{"formula": "YH2Cl", "sg": "P6/mmm", "xc": "PET-MAD-S 1.6 (machine-learned potential)", "ΔE_f [eV/atom]": -1.25}
{"formula": "gadolinium phosphide (GdP)", "sg": "Fm-3m", "xc": "PBEsol", "ΔE_f [eV/atom]": -1.64}
{"formula": "Ag2 Ca3 Pd2 Sr1", "sg": "P-4m2", "xc": "HSE06", "remark": "doubtful: it includes the strain energy of another functional's geometry", "ΔE_f [eV/atom]": -0.48}
{"formula": "Sc2Pd2Pt2Zn3", "sg": "Cm", "xc": "rSCAN", "remark": "doubtful: it includes the strain energy of another functional's geometry", "ΔE_f [eV/atom]": -0.84}